First-principles data

1. CrRuCuIn in P4mm, (1 1 0) slab, 4.5 Å thick film: PBEsol (remark: not the ground state; doubtful) magnetic moment per atom 0.54 μB per atom
2. L10 FePt in P4/mmm, (101) surface, 10.9 Å film: PBE magnetic moment per atom 1.65 μB per atom
3. CoCu in P-6m2, (11-20) slab, 6.1 Å thick film: PBEsol magnetic moment per atom 0.86 μB per atom
4. L12 Fe3Ni in Pm-3m, (111) surface, 6.0 Å film: PBEsol magnetic moment per atom 2.18 μB per atom
5. FeCoNi in I4mm, (1 1 0) slab, 8.7 Å thick film: PBEsol magnetic moment per atom 1.68 μB per atom
6. Ni in Fm-3m: r2SCAN magnetic moment per atom 0.72 μB per atom; vs lab value: saturation moment per atom = 0.6 μB (fcc)
7. MnP-type CrAs: r2SCAN magnetic moment per atom 1.29 μB per atom; vs lab value: CrAs (zincblende, F-43m): saturation moment per atom = 1.5 μB (film, 300 K, epitaxial on GaAs(001), field in plane, SQUID magnetometry)
8. Fe3NiB2 in Fmm2: PBEsol magnetic moment per atom 0.97 μB per atom
9. CuFe in R-3m, (11-20) slab, 7.4 Å thick film: PBEsol magnetic moment per atom 1.33 μB per atom
10. CoAu in P4/mmm: PBEsol magnetic moment per atom 0.87 μB per atom
11. MnSe2, film, in (001) orientation,, thickness ≈ 9 Å: r2SCAN (remark: not the ground state) magnetic moment per atom 0.91 μB per atom
12. CoFe in Pm-3m, (1 1 0) slab, 8.0 Å thick film: LDA magnetic moment per atom 2.19 μB per atom
13. PdNi in R-3m, (11-20) slab, 8.1 Å thick film: PBEsol magnetic moment per atom 0.55 μB per atom
14. Mn3Ga in P6_3/mmc, (0001) slab, 6.1 Å thick film: LDA magnetic moment per atom 0.14 μB per atom
15. elpasolite Cs2KCrF6: r2SCAN magnetic moment per atom 0.30 μB per atom
16. Cs4NaLiCo2F12 in R3m: PBE+U magnetic moment per atom 0.40 μB per atom
17. Co2Pd in P-3m1, (11-20) slab, 5.1 Å thick film: PBE magnetic moment per atom 1.30 μB per atom
18. Fe2RhCo in Cmcm, (001) surface, 8.3 Å film: PBE magnetic moment per atom 2.15 μB per atom
19. pseudobrookite-type Ti3O5, (0 0 1) slab, 5.0 Å thick film: r2SCAN magnetic moment per atom 0.00 μB per atom
20. Ti3Co3SiGe2 in P-6: PBEsol magnetic moment per atom 0.00 μB per atom
21. FeCoPtNi in P4mm, (1 1 0) slab, 3.7 Å thick film: r2SCAN magnetic moment per atom 1.61 μB per atom
22. YCo2Au2As2 in Pm: r2SCAN magnetic moment per atom 0.33 μB per atom
23. Cu2MnSn in Ama2, (1 0 0) slab, 4.3 Å thick film: PBEsol (remark: not the ground state) magnetic moment per atom 0.95 μB per atom
24. FePd in R-3m, (10-10) surface, 6.3 Å film: AM05 magnetic moment per atom 1.67 μB per atom
25. Ca2TiMnO6 in P4/mmm: PBEsol magnetic moment per atom 0.30 μB per atom
26. pyrochroite H2MnO2 in P-3m1, sheet, 1 layer: HSE06 (remark: not the ground state) magnetic moment per atom 1.00 μB per atom
27. CoRhAl2 in P4/mmm, (1 1 0) slab, 4.2 Å thick film: optB88-vdW (remark: doubtful) magnetic moment per atom 0.18 μB per atom
28. VSnSe4 in C2/m, atomically thin sheet, 1-layer slab: LDA magnetic moment per atom 0.01 μB per atom
29. FeCo7 in P-6m2: PBE magnetic moment per atom 1.67 μB per atom
30. La4CuNiO8 in Cmmm: HSEsol magnetic moment per atom 0.07 μB per atom
31. CoNiAl2 in P4/mmm: LDA magnetic moment per atom 0.00 μB per atom
32. MnGaGe in P4/nmm, (0 0 1) slab, 17.6 Å thick film: PBEsol magnetic moment per atom 0.75 μB per atom